Calculations on Cd5Cu (No. 47) with HSE06 yield a density of states within about 0.2 eV of the Fermi level of 0.276 states/eV per atom.
With PBEsol, we obtain for Hf3ZrC (No. 221) (remark: doubtful) a density of states within about 0.2 eV of the Fermi level of 1.233 states/eV per atom.
Calculations on FePbF6 (No. 148) (in the unit cell of FeSnF6) with r2SCAN+rVV10 yield a density of states within about 0.2 eV of the Fermi level of 0.132 states/eV per atom, a spin polarisation near the Fermi level of -61.98 % and a largest spin moment on one atom of 4.040 μB.
Calculations on MoMn2O6 (P-31m) with PBEsol+U yield a density of states within about 0.2 eV of the Fermi level of 0.165 states/eV per atom, a spin polarisation near the Fermi level of 100 % and a largest spin moment on one atom of 3.411 μB.
Calculations on Pd2AuZn3 (No. 123) (at 2.5 GPa) with AM05 yield a density of states within about 0.2 eV of the Fermi level of 0.290 states/eV per atom.
Calculations on TiNiCuAl (P-6m2) with LDA (VWN) yield a density of states within about 0.2 eV of the Fermi level of 0.652 states/eV per atom.
With r2SCAN, we obtain for AgCu5 (No. 123) (uniaxial [110] strain of -1.5%) a density of states within about 0.2 eV of the Fermi level of 0.286 states/eV per atom.
With HSE06, we obtain for VRhGa (No. 107) a density of states within about 0.2 eV of the Fermi level of 0.500 states/eV per atom and a mean Fermi velocity of 4.496 10⁵ m/s.
With SOGGA11, we obtain for Sc2RuAl (No. 225) a density of states within about 0.2 eV of the Fermi level of 0.563 states/eV per atom, a mean Fermi velocity of 4.691 10⁵ m/s, a Drude plasma energy (mean over directions) of 4.314 eV and a resistivity times mean free path, ρλ (mean over directions) of 12.71 10⁻¹⁶ Ω m².
With LDA, we obtain for RePd8 (No. 139) a density of states within about 0.2 eV of the Fermi level of 1.030 states/eV per atom.
Calculations on Sc3C2 (No. 164) (at 5 GPa) with r2SCAN yield a density of states within about 0.2 eV of the Fermi level of 0.483 states/eV per atom.
Calculations on ScTiB4 (No. 71) with r2SCAN yield a density of states within about 0.2 eV of the Fermi level of 0.216 states/eV per atom, a Drude plasma energy (mean over directions) of 5.062 eV and a resistivity times mean free path, ρλ (mean over directions) of 12.62 10⁻¹⁶ Ω m².
Calculations on Ta4Au (No. 87) (biaxially strained by +1% in the (110) plane) with HSE06 yield a density of states within about 0.2 eV of the Fermi level of 0.695 states/eV per atom, an energy relative to the unstrained cell of 2.712 meV/atom and a mean in-plane stress, positive in tension of 2.396 GPa.
Calculations on VSn2S3Se3 (No. 146) (biaxially strained by +2.4% in the (0001) plane) with rev-vdW-DF2 yield a density of states within about 0.2 eV of the Fermi level of 0.325 states/eV per atom, an energy relative to the unstrained cell of 8.970 meV/atom and a mean in-plane stress, positive in tension of 2.456 GPa.
With HSE06, we obtain for Cu2In (No. 63) (biaxially strained by +1.5% in the (001) plane, cell otherwise fixed) a density of states within about 0.2 eV of the Fermi level of 0.230 states/eV per atom, an energy relative to the unstrained cell of 3.412 meV/atom and a mean in-plane stress, positive in tension of 2.234 GPa.
Calculations on VNbCSn (P-6m2) with MS-B86bl yield a density of states within about 0.2 eV of the Fermi level of 0.564 states/eV per atom.
Calculations on ZrPdGa (P-6m2) with WC (remark: doubtful) yield a density of states within about 0.2 eV of the Fermi level of 0.604 states/eV per atom.
Calculations on Mg3Pt2CuGa3 (No. 189) with r2SCAN (remark: doubtful) yield a density of states within about 0.2 eV of the Fermi level of 0.372 states/eV per atom.
Calculations on CsZn4BiAs2 (No. 123) (uniaxial [001] strain of +2%) with revTPSS yield a density of states within about 0.2 eV of the Fermi level of 0.126 states/eV per atom.
With r2SCAN, we obtain for Na2AgAuTe2 (No. 187) a density of states within about 0.2 eV of the Fermi level of 0.026 states/eV per atom.
Calculations on Zr2RuZn (No. 123) with HSE06 yield a density of states within about 0.2 eV of the Fermi level of 0.252 states/eV per atom, a shear modulus (Hill average) of 72.02 GPa, a Young's modulus (Hill average) of 185.8 GPa, an elastic constant C11 of 271.5 GPa, an elastic constant C12 of 91.12 GPa and an elastic constant C13 of 104.3 GPa.
With rev-vdW-DF2, we obtain for SrMg2Sn2 (No. 139) (uniaxial [110] strain of +2.4%) a density of states within about 0.2 eV of the Fermi level of 0.362 states/eV per atom, an energy relative to the unstrained cell of 1.860 meV/atom and a uniaxial stress, positive in tension of 0.943 GPa.
Calculations on TiNbGaAl (No. 47) (biaxially strained by +2% in the (100) plane, cell otherwise fixed) with r2SCAN+SOC yield a density of states within about 0.2 eV of the Fermi level of 0.541 states/eV per atom, a mean Fermi velocity of 4.954 10⁵ m/s, an energy relative to the unstrained cell of 11.63 meV/atom and a mean in-plane stress, positive in tension of 5.488 GPa.
Calculations on MgAlB4 (No. 71) with PBEsol yield a density of states within about 0.2 eV of the Fermi level of 0.133 states/eV per atom, a Drude plasma energy (mean over directions) of 6.875 eV and a resistivity times mean free path, ρλ (mean over directions) of 12.51 10⁻¹⁶ Ω m².
Calculations on ZrVSi (No. 129) with PBEsol+SOC yield a density of states within about 0.2 eV of the Fermi level of 0.494 states/eV per atom.
With HSE12s, we obtain for Nb2IrPt5 (No. 139) (uniaxial [100] strain of -3%) a density of states within about 0.2 eV of the Fermi level of 0.673 states/eV per atom, an energy relative to the unstrained cell of 16.47 meV/atom and a uniaxial stress, positive in tension of -12.77 GPa.
With PBEsol, we obtain for Ti2Cr (No. 63) (biaxially strained by -1% in the (001) plane) a density of states within about 0.2 eV of the Fermi level of 1.333 states/eV per atom, an energy relative to the unstrained cell of 1.405 meV/atom and a mean in-plane stress, positive in tension of -1.981 GPa.
Calculations on ZrCuGa2 (No. 123) (at 1.5 GPa) with LDA yield a density of states within about 0.2 eV of the Fermi level of 0.341 states/eV per atom and a mean Fermi velocity of 6.059 10⁵ m/s.
With PBEsol, we obtain for MgIn3 (No. 221) a density of states within about 0.2 eV of the Fermi level of 0.387 states/eV per atom, a Drude plasma energy (mean over directions) of 8.661 eV and a resistivity times mean free path, ρλ (mean over directions) of 9.542 10⁻¹⁶ Ω m².
With r2SCAN+rVV10, we obtain for ZrNbAl4 (F-43m) a density of states within about 0.2 eV of the Fermi level of 0.358 states/eV per atom.
Calculations on ScNi2Ga2 (I4/mmm) with PBEsol yield a density of states within about 0.2 eV of the Fermi level of 0.684 states/eV per atom.
Calculations on Sr2AgAl (No. 38) with BEEF-vdW yield a density of states within about 0.2 eV of the Fermi level of 0.868 states/eV per atom and a mean Fermi velocity of 3.897 10⁵ m/s.